Calculated properties

crystal  system  method  remark  result
InGaZnO4 (amorphous, low density, 5.53 g/cm³)  O atom (bonded to 1 In and 2 Ga; 3.07 Å from the defect) (the higher in coupling of 2 such) at an O vacancy (charge 0; the missing O was bonded to 1 Ga and 2 Zn; nearest metals Ga at 1.4 Å, Zn at 1.8 Å, Ga at 2.9 Å, Zn at 3.1 Å and Ga at 3.8 Å)  DFT-r2SCAN  such values missed their lab check; a learned potential made the glass  quadrupole coupling C_Q of ¹⁷O 5.77 MHz; field-gradient asymmetry η 0.50
amorphous In2O3  O atom (bonded to 4 In; 3.23 Å from the defect) at an O vacancy (charge 0; the missing O was bonded to 3 In; nearest metals In at 1.5 Å, In at 2.0 Å, In at 2.3 Å, In at 3.4 Å and In at 3.6 Å)  DFT-r2SCAN  such values missed their lab check; a learned potential made the glass; it may ionize in a larger cell  quadrupole coupling C_Q of ¹⁷O -3.16 MHz; field-gradient asymmetry η 0.89
amorphous In-Ga-Zn oxide (In:Ga:Zn = 1:3:2)  O atom (bonded to 2 Ga and 1 Zn; 3.71 Å from the defect) at an O vacancy holding one H (charge -1; as H on metal; the missing O was bonded to 1 In and 2 Ga; nearest metals Ga at 1.8 Å, Ga at 2.0 Å, Ga at 2.8 Å, In at 3.0 Å and Zn at 3.3 Å)  LAK on r2SCAN geometries  such values missed their lab check; a learned potential made the glass; metals trap two of the electrons, and in HSE06 such forms are almost never as stable as charge +1; includes a lasting rearrangement of the glass  quadrupole coupling C_Q of ¹⁷O 4.86 MHz
amorphous InGaO_x (In/Ga = 1/1)  O atom (bonded to 1 In and 1 Ga; to 2 In and 1 Ga without the defect; 3.52 Å from the defect) at an O vacancy (charge 0; the missing O was bonded to 4 In; nearest metals In at 1.7 Å, In at 2.1 Å, In at 2.5 Å, In at 2.6 Å and Ga at 3.8 Å)  LAK on r2SCAN geometries  such values missed their lab check; a learned potential made the glass; includes a lasting rearrangement of the glass  quadrupole coupling C_Q of ¹⁷O -4.55 MHz
amorphous In-Ga-Zn-O (In:Ga:Zn = 3:2:1)  O atom (bonded to 3 In and 1 Zn; 3.04 Å from the defect) at interstitial H (charge +1; as a hydroxyl; nearest metals In at 2.4 Å, In at 2.6 Å, Ga at 2.6 Å, Ga at 2.6 Å and Zn at 2.7 Å)  LAK on r2SCAN geometries  such values missed their lab check; a learned potential made the glass  quadrupole coupling C_Q of ¹⁷O 1.76 MHz
amorphous In-Ga-Zn-O (In:Ga:Zn = 4:2:3)  O atom (bonded to 1 In and 2 Zn; to 1 In, 1 Ga and 2 Zn without the defect; 3.22 Å from the defect) at interstitial H (charge -1; as a hydroxyl; nearest metals Zn at 2.3 Å, Ga at 2.5 Å, Zn at 2.6 Å, In at 2.8 Å and Zn at 2.9 Å)  HSE06 on r2SCAN geometries  such values missed their lab check; a learned potential made the glass; it may ionize in a larger cell; metals trap two of the electrons, and in HSE06 such forms are almost never as stable as charge +1; includes a lasting rearrangement of the glass  quadrupole coupling C_Q of ¹⁷O 4.74 MHz
amorphous In-Ga-Zn oxide (In:Ga:Zn = 4:1:1)  O atom (bonded to 3 In; to 3 In and 1 Ga without the defect; 2.72 Å from the defect) at an O vacancy holding one H (charge -1; as H on metal; the missing O was bonded to 2 In and 2 Ga; nearest metals Ga at 1.8 Å, Ga at 2.2 Å, In at 2.3 Å, In at 2.3 Å and Ga at 3.4 Å)  HSE06 on r2SCAN geometries  such values missed their lab check; a learned potential made the glass; the structure isn't a minimum in HSE06; it may ionize in a larger cell; metals trap two of the electrons, and in HSE06 such forms are almost never as stable as charge +1; the sign means little, as η is near 1  quadrupole coupling C_Q of ¹⁷O 3.23 MHz
amorphous In-Ga-Zn-O (In:Ga:Zn = 5:1:6)  O atom (bonded to 3 In and 1 Zn at 1.98 to 2.35 Å), defect-free, quenched sample 2  DFT-r2SCAN  such values missed their lab check; a learned potential made the glass  quadrupole coupling C_Q of ¹⁷O -3.52 MHz; field-gradient asymmetry η 0.31
amorphous In-Ga-Zn-O (In:Ga:Zn = 2:1:1)  O atom (bonded to 2 In and 1 Ga; 3.00 Å from the defect) at an O vacancy (charge 0; the missing O was bonded to 3 In and 1 Ga; nearest metals In at 1.8 Å, Ga at 1.9 Å, In at 2.6 Å, In at 3.4 Å and In at 3.6 Å)  LAK on r2SCAN geometries  such values missed their lab check; a learned potential made the glass  quadrupole coupling C_Q of ¹⁷O 3.99 MHz
amorphous In-Ga oxide (In:Ga = 3:1)  O atom (bonded to 3 In; to 4 In without the defect; 3.77 Å from the defect) at interstitial H (charge -1; as a hydroxyl; nearest metals In at 2.6 Å, In at 2.6 Å, In at 2.6 Å, In at 2.8 Å and In at 3.1 Å)  HSE06 on r2SCAN geometries  such values missed their lab check; a learned potential made the glass; it may ionize in a larger cell; metals trap two of the electrons, and in HSE06 such forms are almost never as stable as charge +1; includes a lasting rearrangement of the glass  quadrupole coupling C_Q of ¹⁷O 5.55 MHz
amorphous In-Ga-Zn-O (In:Ga:Zn = 1:2:1)  O atom (bonded to 2 Ga and 1 Zn; 3.64 Å from the defect) at interstitial H (charge -1; as H on metal; nearest metals Zn at 1.5 Å, Ga at 2.1 Å, In at 3.3 Å, Zn at 3.4 Å and Ga at 3.5 Å)  HSE06 on r2SCAN geometries  such values missed their lab check; a learned potential made the glass; usually not the lowest form at this charge; includes a lasting rearrangement of the glass  quadrupole coupling C_Q of ¹⁷O 6.04 MHz
amorphous GaZnO_x (Ga/Zn = 5/1)  O atom (bonded to 3 Ga; 3.16 Å from the defect) at an O vacancy (charge +2; the missing O was bonded to 3 Ga and 1 Zn; nearest metals Ga at 2.1 Å, Ga at 2.3 Å, Ga at 2.8 Å, Zn at 2.9 Å and Ga at 3.1 Å)  LAK on r2SCAN geometries  such values missed their lab check; a learned potential made the glass; includes a lasting rearrangement of the glass  quadrupole coupling C_Q of ¹⁷O 4.77 MHz